According to r2SCAN meta-GGA, hydrogen in an interstitial position adjacent to boron substituting for gallium in wurtzite GaN (charge +1, Cs symmetry, local vibrational mode: the highest of 13, mainly a stretch of N-H) has a Δω_harm (H→D at the defect) of -954.2 cm⁻¹, a harmonic isotopic frequency ratio ω_H/ω_D (D substituted for the H atom of the defect) of 1.373 and a change in harmonic vibrational frequency upon ¹⁵N labeling of one ¹⁴N located 1.01 Å from the H of the defect of -6.9 cm⁻¹.
According to PW6B95-D3(BJ)//ωB97X-D3(BJ), the product complex of the gas-phase ligand exchange Ta(CH3)3Cl2 + AlH3 → TaH(CH3)2Cl2 + AlH2(CH3) (singlet) (remark: not checked against measurements) has a ΔH_298 with respect to the isolated reactants of -121.5 kJ mol⁻¹.
According to transition-state theory on rev-vdW-DF2//r²SCAN+rVV10, the reaction [C2H3O2]* + Hf(NMe2)4 → NMe2* + [C2H3O2]Hf(NMe2)3* (Hf(NMe2)4 = tetrakis(dimethylamido)hafnium) at a full inhibitor layer of acetic acid (bound by AcOH → C2H3O2* + ½ H2; 5.6 per nm²), less one molecule per cell, on clean TiN(100) (1.78 nm² cell, gas at 10 Pa) (remark: not checked against measurements; its electronic state is in doubt; with estimated vibrations) has an activation energy for reaction out of the adsorbed state from the Arrhenius equation at 250 °C of 1.09 eV, a log10 of the first-order rate constant for reaction of the adsorbed species, in s⁻¹, at 250 °C of -2.7 and a log₁₀ of the forward reaction rate per surface site (s⁻¹) at 250 °C, back reaction ignored of -9.5.
According to CCSD(T)//ωB97X-D3(BJ), the gas-phase reaction HCl + SiH3OSiOSiH3 → SiHCl(OSiH3)2 (second reactant: a molecular model of a twofold Si, which is a silylene; surface modeled: silica) (remark: not checked against measurements) has a ΔH_rxn at 298 K of -247.9 kJ mol⁻¹.
According to DFT (PBEsol), polar orthorhombic (Pca21) HfO2 with Gd on 6.25% of the cation sites and compensating vacancies on 1.56% of the O sites ((111) film at +1% biaxial strain, one quasi-random Hf30Gd2O63 cell, single domain, axis 1 the long one and 3 along the polarization as counted from fluorite) (remark: not checked against measurements) has a piezoelectric charge constant d33,f of a clamped film, perpendicular to the film plane of -1.21 pm/V.
According to HSE06-D3(BJ)//r²SCAN+rVV10 with a CCSD(T) cluster correction, the etch step (*O)3Si(CH3) + HF(g) + H2O(g) → (*O)2SiF(CH3) + *OH + H2O(g) (HF breaking the Si-O back bond, with H2O as the proton's relay) on amorphous SiO2 with 4.1 Si-CH3 per nm² (at the Si that starts bonded to O at 1.61, O at 1.64, O at 1.66 and C at 1.84 Å, whose 1.66 Å bond breaks, 1.45 nm² cell) (remark: r2SCAN+rVV10 missed its lab check on barriers; may include the release of crowding strain; one patch of a glass that a learned potential made; one site of one small amorphous model) has an activation barrier relative to the adsorbed reactants of 1.24 eV, a ΔE‡ measured from the separated reactants of 0.25 eV and an E_a,rev (from adsorbed products) of 2.40 eV.
At the scalar-relativistic CCSD(T) level, a free pair of neutral titanium and arsenic atoms (lowest electronic state found, head-on collision, by centre-of-mass energy) (remark: not checked against measurements; less sure, as one determinant describes the pair poorly) shows a minimum interatomic separation R_min in a collision at 1 eV of 1.786 Å, a minimum interatomic separation R_min in a collision at 3 eV of 1.697 Å, a minimum interatomic separation R_min in a collision at 10 eV of 1.523 Å and a minimum interatomic separation R_min in a collision at 30 eV of 1.291 Å.
At the transition-state theory on r²SCAN+rVV10 (no better than guessing on published processes) level, the initial uptake of tetrakis(dimethylamido)hafnium after the inhibitor butanal (100 Pa; a layer with a one-molecule gap in each cell wherever it stays) on pristine W(110) against a methylated amorphous SiO2 model of SiOCH bearing 2.8 Si-CH3 and 1.4 OH groups per nm² (precursor at 10 Pa) (remark: this method missed its lab check on sticking probabilities; first steps on ideal surfaces, not a film's selectivity; one patch of a glass that a learned potential made; the limits are for a further step that takes 1 s or no time; the slab may have a lower form; this approach missed its lab check on selectivity; uptake on SiOCH may be too high; uptake on W(110) may be too high) shows a lower limit of log10 r_uptake(W(110)) − log10 r_uptake(SiOCH) at 150 °C of -4.1, a lower limit of log10 r_uptake(W(110)) − log10 r_uptake(SiOCH) at 250 °C of -5.4, a lower limit of log10 r_uptake(W(110)) − log10 r_uptake(SiOCH) at 350 °C of -6.2, an upper bound on log10 of the uptake-rate ratio, W(110) to SiOCH, at 150 °C of -1.2, an upper bound on log10 of the uptake-rate ratio, W(110) to SiOCH, at 250 °C of -3.0 and an upper bound on log10 of the uptake-rate ratio, W(110) to SiOCH, at 350 °C of -4.3.
At the r²SCAN+rVV10 level, zb-ZnO:Ca with Ca on 8.33% of cation sites (stress-free, one quasi-random Zn44Ca4O48 cell) (remark: not checked against measurements) shows an a of 4.586 Å.
At the r²SCAN+rVV10 level, ZrO2 with the monoclinic P21/c structure, Al acceptors on 6.25% of the cation sublattice, O-site vacancies (1.56%) providing charge compensation (clamped to the polar phase's (001) plane at +2% biaxial strain, in its own lowest orientation, one quasi-random Zr30Al2O63 cell) shows a calculated density of 5.639 g/cm3 and an effective polar optical phonon frequency of 349 cm⁻¹.
At the r²SCAN with HSE06 band edges level, platinum substituting for germanium in zinc blende GeSi (in the growth that favours it most, with chemical potentials relative to the elements of -1.38 eV for Pt and 0 eV for Ge) (remark: not checked against measurements) shows a formation energy E_f of the defect with charge +1 for a Fermi level at the top of the valence band of 1.30 eV, a formation energy E_f of the defect with charge 0 for a Fermi level at the top of the valence band of 1.51 eV, a formation energy E_f of the defect with charge -1 for a Fermi level at the top of the valence band of 2.20 eV, a formation energy E_f of the defect with charge -2 for a Fermi level at the top of the valence band of 3.28 eV and a defect formation energy at mid-gap of 1.51 eV.
At the LAK on r²SCAN geometries level, an O atom (bonded to 3 Ga; 2.83 Å from the defect) at an O vacancy holding one H (charge +1; as H on metal; the missing O was bonded to 2 Ga and 1 Zn; nearest metals Ga at 1.9 Å, Zn at 2.4 Å, Ga at 2.9 Å, Ga at 3.0 Å and In at 3.5 Å) in InGaZnO4 with an amorphous structure (remark: such values missed their lab check; a learned potential made the glass) shows a ¹⁷O quadrupole coupling constant (C_Q) of 4.44 MHz.
According to DFT (PBEsol), HfO2 [P21/c] (baddeleyite structure, axes a < b < c, β = 100°, in compression along [001], other stresses relaxed) (remark: the structure may change to another form before the highest stress) has a true compressive stress at 13.5% compression of 18.7 GPa, a true compressive stress at 14% compression of 19.0 GPa, a true compressive stress at 14.5% compression of 19.4 GPa, a true compressive stress at 15% compression of 21.0 GPa, a true compressive stress at 15.2% compression of 22.0 GPa and a true compressive stress at 15.5% compression of 23.1 GPa.
According to detailed balance with unit sticking on r²SCAN+rVV10//rev-vdW-DF2, HBr adsorbed on Mo/N-terminated β-Mo2N(001) (remark: the same calculation in rev-vdW-DF2 missed its lab check on binding energies; some starts fell apart, so it may be short-lived) has a log10 of the desorption rate constant in s⁻¹ at 200 °C of 8.5, a log10 of the desorption rate constant in s⁻¹ at 300 °C of 9.5 and a log10 of the desorption rate constant in s⁻¹ at 400 °C of 10.2.
At the r²SCAN+rVV10 level, SiMe3(NMe2) adsorbed on a free monolayer of WS2 (coverage 0.72 per nm², intact) shows a min. nonbonded d(H···S), H in adsorbate, S in surface of 2.88 Å and a largest adsorption-induced change in Si-N bond length of 0.012 Å.
At the LC-ωPBE-D3(BJ)/SMD//B3LYP-D4 with no outer waters level, the aqueous equilibrium [SiF3(OH)(H2O)] + HF ⇌ [SiF4(H2O)2] (remark: not checked against measurements, and ωB97M-V/SMD's mean absolute error on binding constants is 8.1 log units) shows a decimal logarithm of the equilibrium constant K at 25 °C of 4.7.
According to r²SCAN ΔSCF on r²SCAN+rVV10 geometries, an Al atom (in C2H6Al; bonded to 2 C, and to 4 W of the surface) of reacted AlMe2Cl (split into C2H6Al (on W) and Cl (on W)) on pristine W(110) (coverage 0.88 per nm²) (remark: its lab check passed, but had no case like this; its calibration, in a metal, may not carry over; other products may be lower) has an Al 2p3/2 binding energy (referenced to the Fermi level, calibrated to one measured line) of 72.23 eV.
According to BEEF-vdW on rescaled rev-vdW-DF2 geometries, substitutional C at the Ta site 1.2 Å below the Si-terminated TaSi2(10-12) surface (C relaxes off the site) (remark: the same calculation in rev-vdW-DF2 missed its lab check on pure metals; metastable, as the impurity lies lower away from the site) has a substitutional defect formation energy (μ_C from gaseous CH4 minus 2 H2, μ_Ta from bulk solid Ta) of 4.72 eV.
At the DD-r²SCAN level, vanadium (V, which isn't a vacancy) on Ti's site in anatase TiO2 [I41/amd] (in its lowest form at each charge) (remark: not checked against measurements) shows a minimum principal component of the elastic dipole tensor, charge state +1, Fermi level at the valence band maximum (positive for expansion) of -4.1 eV, a middle principal elastic dipole moment at charge +1, Fermi level at VBM (sign convention: positive expands the crystal) of -3.8 eV and a largest principal value of the elastic dipole tensor in charge state +1 with the Fermi level at the VBM (positive for lattice expansion) of -1.4 eV.
According to ωB97M-V//ωB97X-D3(BJ), the gas-phase ion-pair formation e⁻ + SiCl3(OCH2CF3) → SiCl3⁻ + OCH2CF3⁺ (rearranged) + e⁻ (remark: not checked against measurements) has a thermodynamic threshold energy at 0 K of 9.80 eV.
According to PBE0-D3(BJ) on r²SCAN+rVV10 geometries, one Xe atom in Si36O75H6 model of amorphous SiO2 with a 1:6 OH-to-Si ratio (at one cell's lowest site, centred 3.24 Å from the nearest atom of the undisturbed glass, closest contact Xe to O 3.29 Å) (remark: not checked against measurements; the glass is a bond-switching model) has a binding energy of the dissolved species in the host (free gas as zero, negative if bound) of -0.32 eV.
According to harmonic transition-state theory on RPBE//rev-vdW-DF2, the reaction CCHCHCCHC* → CHCCHCHC* + C* on Rh(111) has a log10 k_fwd (s⁻¹) at 200 °C of 1.5, a log10 k_fwd (s⁻¹) at 300 °C of 3.6, a log10 k_fwd (s⁻¹) at 400 °C of 5.1 and a 300 °C reverse rate constant per site at unit coverages, log10(k/s⁻¹) of 3.3.
At the HSE06 hybrid DFT level, phosphorus in an interstitial position in hexagonal La2O3 (in the lowest form on its migration path) (remark: not checked against measurements) shows a relaxation volume in charge state -1 with the Fermi level at the valence band maximum of 29.6 Å3 and a V_rel (q = -1, E_F = CBM) of 28.8 Å3.
According to r²SCAN+rVV10, a short-circuited Ta(111)/wurtzite AlN(0001)/Ta(111) capacitor (8 cation planes thick, bcc Ta strained to fit the film, abrupt single-domain model) (remark: not checked against measurements; an electrode reconstructed) has an internal electric field along the film normal (positive along the polarization) of 0.6 MV/cm.
At the HSE06 hybrid DFT level, Bi on Sn's site in Zn2SnO4 [P4122] (remark: this method missed its lab check) shows a q_max (stable charge states) of 1 e and a q_min (lowest stable charge state) of -1 e.
According to r²SCAN+rVV10, an isolated slab with 12 metal-atom layers built from bulk ferroelectric Pca21 ZrO2 in the (011) orientation (polar axis c, with 3 H2O taken up on each face and 1 × (H⁺ taken off on the positive face and H⁺ added on the negative face) per 38 Å² cell) (remark: not checked against measurements; sensitive to the arrangement of H) has an E_vac at the face with positive polarisation charge referenced to E_vac at the face with negative polarisation charge of 0.49 eV.
At the r2SCAN meta-GGA level, t-Hf0.5Zr0.5O2 (space group P42/nmc) co-doped with 6.25% Al and 3.12% Ge on cation sites plus 1.56% compensating V_O per O site (stress-free, one quasi-random Zr15Hf14Al2GeO63 cell) (remark: not checked against measurements; the tetragonal cell is distorted, and is tetragonal only on average) shows a shortest edge length of the pseudo-cubic unit cell of 5.058 Å, a second-longest pseudocubic lattice parameter of 5.068 Å and a longest edge of the pseudocubic cell of 5.214 Å.
At the DFT (PBEsol) level, randomly distributed W vacancies in hexagonal WC [P-6m2] (5.9 per 100 lattice sites, or 12% of the W sites) (remark: some light atoms bonded to each other) shows an electronic density of states at the Fermi energy, N(E_F) of 0.29 states/(eV atom).
According to PBE0-D3(BJ), the gas-phase reaction Ru(PhEt)(dmbd) → Ru(PhEt) + dmbd (PhEt: ethylbenzene, dmbd: 2,3-dimethylbutadiene) (remark: not checked against measurements) has a BDE at 298 K of 353.8 kJ mol⁻¹ and a ΔS of reaction at T = 298 K and p = 1 bar of 216 J/(mol K).
According to r²SCAN+rVV10, (001)-oriented polar orthorhombic Hf0.5Zr0.5O2 (space group Pca2_1) between short-circuited (110)-oriented molybdenum electrodes (8 cation planes thick, ordered alloy, bcc Mo strained to fit the film, abrupt single-domain model, polarization counted from cubic fluorite, with 1 O added for each outermost cation at its top interface) (remark: not checked against measurements) has an up-minus-down polarization difference in n-type SBH, averaged over both electrodes of -0.11 eV, an energy difference between polarization states (up minus down) of -0.36 J m⁻² and a top-electrode voltage at which both polarization states are equally stable (to first order) of 0.35 V.
At the r²SCAN+rVV10//rev-vdW-DF2 level, CNH2 on Si-terminated Mo5Si3(110) (remark: the same calculation in rev-vdW-DF2 missed its lab check) shows a formation energy relative to CH4(g), NH3(g) and H2(g) of 1.06 eV.
According to optB88-vdW//rev-vdW-DF2, CH2C(O)CHCCH adsorbed on the Mo(110) surface (remark: the same calculation in rev-vdW-DF2 missed its lab check) has a formation energy relative to CH4(g), H2O(g) and H2(g) of 2.92 eV.